formula; space group; system; functional; remark; result; expt.
CsInSe2; C2/c; -; HSE06; -; calculated Eg 3.0 eV; CsInSe2 (phase not stated): band gap 2.81 eV
Cu3Au-type SnPd₃; -; +1.2% biaxial strain in the (001) plane; AM05; without LO-TO splitting; highest phonon wavenumber at q = 0 (without LO–TO splitting) 207 cm-1; -